DFT results

* bare TiN (100) substrate, surface Ti atom (bonded to 5 N, and to N of the adsorbate; 0.2 Å above the adsorbate-free surface's top heavy atom) beside the adsorbed product of the step SiH3(NiPr2) → SiH3* + NiPr2*, coverage 0.86 × 10¹⁴ cm⁻²: r2SCAN+rVV10 (remark: the product may have lower forms) shortest bond length Ti-N 2.10 Å, longest bond length Ti-N 2.37 Å, bond length Ti-N (to the adsorbate) 1.95 Å